{"compound": "TaPd₂Ni", "space_group": "#123", "system": "ε_biax = -1.2% in the (001) plane", "method": "r2SCAN meta-GGA", "volume [Å³/atom]": 14.1}
{"compound": "Ag4TiTeS3", "space_group": "Cm", "method": "DFT (PBEsol)", "static dielectric constant": 10.7}